Simulation summary

At the HSE03 level, SnGeTe<sub>2</sub> (Pm) shows a calculated band gap of 0.23 eV.
At the PBE+D3(BJ) level, TiSn<sub>2</sub>S<sub>4</sub>Se<sub>2</sub> (P-3m1) ((0001)-plane biaxial strain: -0.8%) (remark: doubtful: the gap is so narrow that the bands may be crossed or inverted) shows a calculated smallest direct gap of 0.198 eV.
At the GGA-PBEsol level, As<sub>3</sub>InO<sub>4</sub>Se<sub>2</sub> (Amm2) shows a density of states within about 0.2 eV of the Fermi level of 0.090 states/eV per atom.
At the LAK level, Al (Fm-3m) shows a density of states within about 0.2 eV of the Fermi level of 0.343 states/eV per atom, a mean Fermi velocity of 15.48 10⁵ m/s, a shear modulus (Hill average) of 47.25 GPa, a Young's modulus (Hill average) of 121.8 GPa, an elastic constant C11 of 152.0 GPa and an elastic constant C12 of 68.46 GPa. In experiments on Al (Fm-3m), the shear modulus is 26.2 GPa (high purity, annealed), the Young's modulus is 70 GPa (bulk), the C11 is 106.8 GPa (single crystal, 298 K, adiabatic) and the C12 is 60.7 GPa (fcc, single crystal).
At the rVV10 level, SnMoS2Se2 (P3m1) (+0.75% biaxial strain in the (0001) plane) shows a volume of 22.5 Å³/atom.
According to DFT-LDA, MoSeTe (P-6m2) (remark: doubtful) has a hole mass (harmonic mean over directions) of 0.821 m_e.
According to GGA-PBE, LuSbPNF2 (Pm) (+2.4% biaxial strain in the (010) plane, other dimensions held) (remark: doubtful: the gap is so narrow that the bands may be crossed or inverted) has a calculated smallest direct gap of 0.152 eV.
According to GGA-PBE, HfVW<sub>2</sub>Si<sub>4</sub> (Pmm2) has a density of states within about 0.2 eV of the Fermi level of 0.559 states/eV per atom.
According to GGA-PBEsol, Ni<sub>3</sub>Ag<sub>2</sub>Cu<sub>3</sub>Al<sub>4</sub> (P3m1) has a volume of 12.9 Å³/atom.
At the MACE-MPA-0 (machine-learned potential) level, orthorhombic ZnGeN<sub>2</sub> (Pna2<sub>1</sub>) shows a formation energy of -0.25 eV/atom.
According to GGA-PBEsol, TiMoNi<sub>3</sub>Al<sub>3</sub> (R3m) has a density of states within about 0.2 eV of the Fermi level of 0.512 states/eV per atom.
According to PBE+D3(BJ), W<sub>3</sub>MoSe<sub>6</sub>Te<sub>2</sub> (P3m1) ((0001)-plane biaxial strain: +0.75%) has a strain normal to the (0001) plane of -0.302 %.
At the DFT-LDA level, nickeline (NiAs) (P6<sub>3</sub>/mmc) ((0001)-plane biaxial strain: -2.4%) shows a lowest optical phonon at the zone centre (negative if imaginary) of 150.1 cm⁻¹.
According to HSE06@PBE, a two-dimensional (2D) nanosheet of Al<sub>4</sub>Se<sub>3</sub>S has a calculated band gap of 2.70 eV.
At the GLLB-SC level, cubic SrSnO<sub>3</sub> (Pm-3m) (remark: doubtful) shows a hole mass (harmonic mean over directions) of 1.472 m_e.
According to GGA-PBEsol, AgIn (P-6m2) ((0001)-plane biaxial strain: +4.5%) has a lowest optical phonon at the zone centre (negative if imaginary) of 81.49 cm⁻¹.